DFT results

Formula & Method & Height of the zirconium atom over the uppermost atoms of the pristine surface [Å] & off-centre displacement of the zirconium atom [Å] & Distance from the zirconium atom to its nearest ruthenium neighbor [Å] & Bader charge on Zr [e] & Largest shift in a host atom's position [Å] \\
\hline
Zr in place of one Ru atom 2.3 Å below the stepped Ru(10-15) surface & rev-vdW-DF2 & -2.23 & 0.07 & 2.59 & 1.44 & 0.16 \\